Simulation summary

compound  space group  case  theory  result
MgTe  -  slab cut parallel to the (110) plane, about 12 Å thick, with Se for the outermost Te  HSE06@PBE  conduction band minimum below the vacuum level 3.7 eV
PtIn2  Fm-3m  (111) surface, 7.3 Å film  PBE  vacuum work function 4.0 eV